DFT results

When aluminum substituting for gallium near the interface of amorphous SiO2 on amorphous InGaZnO4 (0.3 Å from interface 1 on the amorphous InGaZnO4 side) is calculated with HISS (remark: one site in one model; shallow levels aren't counted), the charge state stable throughout the band gap of amorphous InGaZnO4 is 0.00 e.
When a loss peak (mostly the symmetric Ge-H stretch of GeH3 bonded to Si) in the infrared difference spectrum (after less before, reacting groups only, field normal to the surface, 20 cm-1 line width) of the step GeH3* → GeH* + H2(g) (at two bonded surface atoms (Si-GeH3 and Si-H)) on Si(110) with adsorbed H covering the rest of the surface (cell area 1.3 nm²) is calculated with r²SCAN+rVV10 (remark: not checked against measurements; this method's intensities are noisy on Si and Ge, and weak ones by twofold or more; the product may have lower forms), the integrated IR intensity of a single line as high as the loss peak, per cell is 45 km/mol.
We ran ωB97X-D3(BJ) on gaseous CoH(OSiH2OSiH2OH)Cp(CO) and found that its μ_tot is 6.04 D.
We ran harmonic transition-state theory on r²SCAN+rVV10//rev-vdW-DF2 on the decomposition of adsorbed BOC(CH3)(CHC(CH3)(O)) to adsorbed acetylacetonate and adsorbed atomic boron on the (321) surface of molybdenum (acac: acetylacetonate) (remark: the same calculation in rev-vdW-DF2 missed its lab check on barriers) and found that its lg(k_fwd/s⁻¹) at 200 °C is 7.3, its lg(k_fwd/s⁻¹) at 300 °C is 8.3, its lg(k_fwd/s⁻¹) at 400 °C is 9.0 and its base-10 logarithm of the per-site reverse rate constant in s⁻¹ at 300 °C and unit coverages is 5.3.
When a surface Hf atom (bonded to 6 O, and to F of the adsorbate; 3.0 Å below the adsorbate-free surface's top heavy atom) beside reacted HF (split into F (on Hf) and H (on O)) on amorphous HfO2 with 6.7 OH per nm² (coverage 0.84 per nm²) is calculated with r²SCAN ΔSCF on r²SCAN+rVV10 geometries (remark: its lab check passed, but had no case like this; one small patch, and a learned potential made the glass; its calibration, in a metal, may not carry over; other products may be lower; less sure for a transition metal in a compound), the Hf 4f7/2 core-electron binding energy (CEBE) from the adsorbate-free substrate's vacuum level on a scale anchored to one measured line is 21.13 eV.
We ran ωB97M-V//r²SCAN+rVV10 on HNCO adsorbed on α-cristobalite SiO2(101) with 4.9 single silanols per nm² (coverage 0.61 per nm², reacted: CH2NO2 (with OH from the surface, on Si)) (remark: the same calculation in r2SCAN+rVV10 missed its lab check; other products may be lower) and found that its reactive chemisorption energy, gas-phase reference (negative = exothermic) is -0.64 eV.
When gaseous cyclo[C(CH2CH3)CH2CH2CH2CH] (10 Pa in 100 Pa of N2) is calculated with unimolecular rate theory on CCSD(T)//PBE0-D3(BJ) (remark: the same calculation in ωB97M-V missed its lab check on main-group rates; faster routes may be missing), the log10 of the upper limit to the total single-step unimolecular decomposition rate in s⁻¹ at 100 °C is -22.2, the log10 of the upper limit to the total single-step unimolecular decomposition rate in s⁻¹ at 200 °C is -14.7, the log10 of the upper limit to the total single-step unimolecular decomposition rate in s⁻¹ at 300 °C is -9.4, the log10 of the upper limit to the total single-step unimolecular decomposition rate in s⁻¹ at 400 °C is -5.3 and the lower bound on the temperature at which the total one-step unimolecular decomposition rate reaches 0.01 s⁻¹ is 505 °C.
We ran DFT (r2SCAN) on an H atom (neighbours Zn at 1.63 Å (which has 2 O), In at 1.97 Å (5 O); nearest O at 2.86 and 2.88 Å) at an O vacancy holding one H (charge 0; as H on metal; the missing O was bonded to 2 In and 1 Zn; nearest metals Zn at 1.7 Å, In at 2.3 Å, In at 2.4 Å, Ga at 3.2 Å and Ga at 3.7 Å) in low-density amorphous InGaZnO4 (4.75 g/cm³) (remark: a learned potential made the glass; this form is never the stable one in HSE06) and found that its s-projected atomic spin population (PAW sphere) is 0.024 electrons.
We ran HSE06 (partly with r²SCAN force constants) + T-matrix and Boltzmann transport on a lead substitutional on aluminum (Pb_Al) in alpha-Al2O3 (space group R-3c, rhombohedral) (q = +1, without phonon-carrier scattering, orientational average) (remark: the same calculation in r2SCAN missed its lab check on dopants that give free carriers; the defect's scattering is probably a little low; may not be converged in the phonon mesh) and found that its defect concentration n_d that lowers κ_L by 10% at 300 K is 1.3e+19 per cm³ and its defect concentration n_d that lowers κ_L by 50% at 300 K is 2.5e+20 per cm³.
When a Cl atom (in Cl3Hf; bonded to Hf; Cl-Hf 2.34 Å; one of 2 alike) of the adsorbed product of the step HfCl4 → HfCl3* + Cl* on bare InP(110) surface (adsorbed at a surface density of 0.68 × 10¹⁴ per cm²) is calculated with r²SCAN on r²SCAN+rVV10 geometries (remark: the product may have lower forms), the ground-state QTAIM charge of Cl is -0.61 e, the q_Bader(Cl) with the core hole (hole charge included) is 0.05 e and the screening electrons gained by the adsorbate with the core hole (Bader count, which overstates charge transfer) is 0.28.
We ran CCSD(T) with measured sublimation enthalpies on the reaction Ru(EtCp)2(g) + 7 N2H4(g) → Ru(s) + 14 HCN(g) + 16 H2(g) and found that its ΔH_298K for the reaction is 10.95 eV.
We ran HSE06 at r²SCAN's lattice on a nitrogen substitutional on silicon (N_Si) in zinc-blende SiGe (an ordered alloy, charge +1, Td symmetry, local vibrational mode: the only one, 3-fold degenerate) and found that its harmonic mode frequency ω (64-site supercell, Brillouin zone sampled at one point) is 433 cm-1.